Simulation summary

binary-encounter-Bethe (BEB) theory on G0W0 levels//ωB97X-D3(BJ) predicts that gaseous WHCl4 (name: tetrachlorohydridotungsten) (remark: not checked against measurements) has an electron-impact total ionization cross section (TICS) at 70 eV of 19.1 Å², an electron-impact total ionization cross section (TICS) at 100 eV of 18.2 Å², an electron-impact total ionization cross section (TICS) at 200 eV of 14.1 Å², an electron-impact total ionization cross section (TICS) at 500 eV of 8.08 Å² and an electron-impact total ionization cross section (TICS) at 1000 eV of 4.85 Å².

GGA-PBEsol predicts that chlorine interstitial at an edge dislocation with Burgers vector b = 1/2⟨110⟩ in Ag (metallic silver) (space group Fm-3m, cubic) (Burgers vector 1/2⟨110⟩, line along ⟨112⟩, glide plane (111), one defect per 9.9 Å of line) (remark: the same calculation in r2SCAN missed its lab check) has an E_b to the dislocation, positive if attractive of 1.65 eV.